Simulation summary

crystal	space group	case	functional	remark	result
Sr₂B₅O₉(OH)·H₂O	P1, No. 1	substitutional beryllium on the boron site (Be_B), at (0.35, 0.16, 0.42), Wyckoff 1a	r2SCAN with HSE06 band edges	further charges may be stable	PL FWHM (300 K, electron capture, initial charge 0) 0.89 eV
Ca3AsCl3	Pm-3m	Cl vacancy	r2SCAN+rVV10 with HSE06 band edges	-	emission linewidth at 300 K for hole capture by the 0 charge state 0.46 eV
CaIn₂O₄	Fd-3m, No. 227	oxygen vacancy (V_O)	r2SCAN with HSE06 band edges	further charges may be stable	emission linewidth at 300 K for hole capture by the +1 charge state 0.52 eV
Sr₂NbN₃	C2/c, No. 15	substitutional titanium on the niobium site (Ti_Nb)	r2SCAN with HSE06 band edges	-	PL FWHM (300 K, electron capture, initial charge 0) 0.42 eV